compound & symmetry & system & theory & atomic volume [Å3/atom] \\
\hline
Ti4Ru3Al & P4/mmm, #123 & - & HISS & 14.4 \\
ordered GaAs0.8Sb0.2 & R3m, #160 & - & HSE & 24.1 \\
LuInV2O8 & I-4m2, #119 & - & HSE & 12.5 \\
ordered InP0.4As0.6 & C2, #5 & - & SevenNet-0 (machine-learned potential) & 28.1 \\
Ti3Ru3BP2 & P-62m, #189 & - & GGA-PBEsol & 12.7 \\
CoSi & Pnma & - & r²SCAN-L & 11.5 \\
MoAl4 & R-3m, #166 & - & MS1 & 16.1 \\
MgAs2O6 & P-31m & - & r²SCAN & 9.9 \\
Zr2TaNbGe2 & Immm, #71 & - & LDA & 17.8 \\
MgCdInBi & Pmmm, #47 & -2.4% uniaxial strain along [001] & mBEEF & 25.0 \\
CaBiO2Cl & P2_1/m, #11 & - & r²SCAN & 19.8 \\
ZrRu2Sn & Fm-3m, #225 & +1% biaxial strain in the (001) plane & rev-vdW-DF2 & 17.2 \\